{"compound": "GaNbO4", "space_group": "F-43m", "method": "HSE", "calculated VBM–CBM gap [eV]": 6.59}
{"compound": "GeSn4C", "space_group": "Cm", "system": "at 1.5 GPa", "method": "LAK", "mean density of states in a window of roughly ±0.2 eV centred on E_F [states/eV per atom]": 0.110}
{"compound": "Y-Ir-Ga compound Y2IrGa3", "space_group": "#8", "method": "PET-OMAD-S (machine-learned potential)", "average volume per atom [A^3/atom]": 19.2}
{"compound": "wurtzite boron phosphide", "system": "(11-20) biaxial strain, ε_∥ = +2.25%, ε_⊥ = 0", "method": "GFN1-xTB (tight binding)", "total energy per atom referenced to zero strain [meV atom⁻¹]": 15.52, "mean in-plane normal stress in the tension-positive convention [GPa]": 8.784}